Simulation summary

PBEsol run on ScTiIr (P-62m), (10-10) surface, 15.0 Å film finished: work function = 3.42 eV
r2SCAN run on (1 1 1) cubic Cs2WBr6 surface (Fm-3m, no. 225), 12.2 Å film finished: work function = 4.10 eV
vdW-DF-cx run on HfRuSi (Pnma), (010) surface, 6.1 Å film finished: work function = 4.56 eV
r2SCAN run on Mg4PtPdGe2 (P-6m2), (11-20) surface, 4.4 Å film finished: work function = 3.84 eV